First-principles data

Calculations on the band of the Si-O stretch of OH bonded to Si (mixed with the motion of the slab's own bonds; 3 modes per cell) at the reacting site after the step O-H* + SiMe3(NMe2) → O-SiMe3* + HNMe2 on α-cristobalite SiO2(101) with 4.9 single silanols per nm² (1.6 nm² cell) with PBEsol (remark: not checked against measurements; the product may have lower forms; rough, from few k-points) yield an infrared intensity (per cell, summed over both in-plane directions) of 230 km/mol.

With r2SCAN ΔSCF, we obtain for the gallium-arsenic pair (Ga_{Si}–As_{Si}) in 4H-silicon carbide (P63mc) (4H polytype, charge 0, on the Si site with 4 C at 1.88 to 1.89 Å and the Si site with 4 C at 1.89 to 1.90 Å, atom: As with 4 C at 1.89 to 1.93 Å, part of the defect) (remark: such values missed their lab check) a core-level As 3d binding-energy shift (relative to As on Si's site at charge +1) of -0.50 eV, an initial-state part of the As 3d shift (relative to As on Si's site at charge +1) of -0.50 eV and a final-state (screening) part of the As 3d shift (relative to As on Si's site at charge +1) of 0.00 eV.

Calculations on interstitial K in alpha-quartz GeO2 (P3121) with DD-RSH-CAM (remark: a lower state may be missing; a further charge may be stable; this method missed its lab check) yield a highest stable charge of 1 e and a lowest stable charge of 0.00 e.

With optB88-vdW//rev-vdW-DF2, we obtain for MoO2I* → MoOI* + O* on Mo(111) (remark: this method puts whole depositions too far uphill; a pose with a barely broken bond is lower) a reaction energy (each species adsorbed separately) of 0.15 eV.

Calculations on SiH2F2 on Si-terminated Mo5Si3(110) with detailed balance with unit sticking on rev-vdW-DF2 (remark: this method missed its lab check on binding energies) yield a log10 of the desorption rate constant in s⁻¹ (200 °C) of 4.3, a log10 of the desorption rate constant in s⁻¹ (300 °C) of 6.5 and a log10 of the desorption rate constant in s⁻¹ (400 °C) of 7.9.

Calculations on the reaction CH2CH(CH2)O* → CH2CHCH2* + O* on Pt(111) with harmonic transition-state theory on optB88-vdW//rev-vdW-DF2 (remark: the same calculation in rev-vdW-DF2 missed its lab check on barriers) yield a log10 of the forward rate constant in s⁻¹ (200 °C) of 1.5, a log10 of the forward rate constant in s⁻¹ (300 °C) of 3.6, a log10 of the forward rate constant in s⁻¹ (400 °C) of 5.1 and a log10 of the backward rate constant in s⁻¹ (300 °C, per site at unit coverages) of 1.0.

With RPBE on rescaled rev-vdW-DF2 geometries, we obtain for outward migration of H at the FM Co(0001) surface (subsurface (up to 2.15 Å deep) → surface, most stable site of each, for the weakest-bound H at 14.7 atoms/nm² (7/cell), others still adsorbed) (remark: not checked against measurements; the saddle leads to a state with another adatom moved) an overall barrier (without zero-point energy) of 0.18 eV.

Calculations on a vacuum-separated ZrO2 (211) slab containing 5 cation planes and constructed from the antipolar orthorhombic structure (space group Pbca) (3 adsorbed HF per face per 91 Å² surface unit cell, indices based on a 10.1 × 5.3 × 5.1 Å unit cell) with one-shot HSE06 on r2SCAN+rVV10 orbitals and geometries (remark: not checked against measurements) yield a surface energy (mean of both faces, relative to the crystal and free HF at 0 K) of 0.21 J/m², an energy relative to the bulk monoclinic (P21/c) phase and free HF at 0 K of 113.6 meV per cation, an energy of the crystal that it was cut from relative to the bulk monoclinic (P21/c) phase of 54.5 meV per cation and an energy change from the bare film (per HF taken up, negative if favorable) of -1.779 eV.